Calculated properties

## Si(111) with a full top-site H termination (one H per top Si atom) after adsorbing 0.9 HF per nm², 1.15 nm² supercell
r²SCAN+rVV10 results
remark: a rebuilt layer, which a real surface needn't reach; this method missed its lab check on level shifts
vacuum level shift relative to the unmodified surface, referenced to the electrostatic potential deep in the slab: 0.39 eV